Calculated properties

Q: What does r2SCAN+D3(BJ) give for the (110) zinc blende BSb surface (film 3.7 angstroms in thickness)?
A: The CBM depth below vacuum is 4.1 eV.

Task: estimate the HSE06@PBE result for BiSbS3 in Cm.
Answer: calculated minimum direct band gap 1.240 eV

Task: estimate the DFT (r2SCAN) result for the neutral Te self-interstitial (Te_i) in ordered HfS0.5Se0.5Te in Cm (relative to the pure elements, supercell of 36 atoms) (remark: doubtful: it includes the strain energy of another functional's geometry).
Answer: formation energy E_f 2.8 eV

Q: What does DFT (PBE) give for the (010) RbK5Cl6 surface in C2/m (film 13.4 angstroms in thickness)?
A: The CBM depth below vacuum is 1.5 eV.